{"compound": "ScPb₂SbO₆", "space_group": "Fm3̄m", "system": "(111) biaxial strain, ε = -1.5%", "method": "LDA", "remark": "doubtful: the cells may differ in a second way, such as a distortion that only some of them made, so their differences needn't come from the stated change", "calculated minimum direct band gap [eV]": 2.679}
{"compound": "VSeTe", "space_group": "P6̄m2", "system": "using the MoSeTe cell parameters", "method": "rev-vdW-DF2", "magnetic moment [μB/atom]": 0.30}
{"compound": "Al₃P₂As", "space_group": "P3m1", "method": "revPBE+D3(BJ)", "hole eff. mass (directional harmonic avg.) [mₑ]": 0.321, "polycrystalline shear modulus in the Voigt-Reuss-Hill approximation [GPa]": 45.41, "Young's modulus (Voigt–Reuss–Hill average) [GPa]": 115.8, "elastic modulus C11 [GPa]": 155.5, "elastic modulus C12 [GPa]": 55.52}
{"compound": "zirconium silicate", "space_group": "Cmmm", "method": "GW (G0W0@PBE)", "calculated minimum direct band gap [eV]": 3.208}